Computed values

Within DFT-r2SCAN, orthorhombic Nd$_{2}$Zn$_{5}$Sn (Cmcm) is found to have a K$_{0}$ of 77 GPa.

C2H8B2F6LiNO (Cmcm) was studied in r²SCAN+rVV10, where its ⟨q$_{Bader}$⟩(F) equals -0.86 e.

ZrAu2Al2 (P4/nmm) was studied in DFT-r2SCAN, where its unscreened free-electron (Drude) plasma energy equals 4.42 eV, its lowest bare plasma energy over all polarisations equals 3.87 eV, its lowest volume plasmon energy E$_{p}$ equals 12.72 eV, its solar energy absorption of an opaque layer equals 45 %, its fraction of daylight transmitted by a 10-nm-thick film equals 26 % and its hyperbolic bandwidth equals 0.00 eV.

monoclinic LaNi$_{2}$Sn$_{2}$ (P2$_{1}$/m) was studied in DFT-r2SCAN, where its CIELAB lightness equals 72, its CIELAB red-green coordinate a* equals 0.00, its yellowness (b*) equals 4 and its C* (CIELAB color) equals 4.